Calculated properties

## PdNiZnAg (Cm)
PBE results
volume: 14.5 Å3/atom

## B3 BeS
PBE results
hole conductivity effective mass (directional harmonic mean): 0.467 mₑ